{"compound": "O vacancy near the monoclinic-HfO2(001)/amorphous-SiO2 interface", "system": "5.9 Å into the monoclinic HfO2 layer from interface 1, 3-fold coordinated by Hf", "method": "DFT-r2SCAN", "remark": "one site in one model; shallow levels aren't counted", "stable charge state with the Fermi level at the VBM of monoclinic HfO2 [e]": 2, "stable charge with the Fermi level at the CBM of monoclinic HfO2 [e]": -1}